Computed values

Compound, Theory, Remark, Work of separation [J/m²]
Fd-3m YIr2(111) on Ibam SiS2(100), r²SCAN+rVV10, this method failed a lab check: work of separation, 1.27